Computed values

Within DD-r2SCANH with spin-orbit coupling, FeGa2Al [P-421m] is found to have a calculated bandgap of 0.8 eV.